1. tetragonal MgHg2Zn2Se5 (I-4m2), (1 0 0) surface plane, 8.3 Å slab: PBEsol+D3(BJ) ionization energy 5.6 eV
2. rhombohedral LiLa2FeO6 (R-3), palladium substituting for iron (Pd_Fe), substituted fraction x = 1/4: EV93 (remark: not the ground state) net spin moment of the cell 10 μB, largest spin moment on one atom 2.379 μB